Computed values

Crystal; Space group; Theory; G_H [GPa]; Hill Young's modulus E_H [GPa]; Energy relative to the composition-weighted average of HfZrO4 and TiZrO4 in their I-4m2 forms [meV/atom]
HfTiZr2O8; C222, no. 21; GGA-PBEsol; 43.61; 121.4; 3.709